First-principles data

Within HSE06 hybrid DFT, the (100) surface of BaMnP (P4/nmm) (9.4 Å film) is found to have a calculated Eg of 0.00 eV.

Ti5Sb (Cmmm) was studied in r²SCAN-L (remark: doubtful: it includes the strain energy of another functional's geometry), where its formation enthalpy equals -0.23 eV/atom.

Ba2AlGa3O8 (P3) was studied in WC (remark: doubtful: it includes the strain energy of another functional's geometry), where its formation enthalpy equals -2.35 eV/atom.

Ga3TeSeS (Cm) was studied in MS1, where its electron effective mass m* equals 0.19 m_0.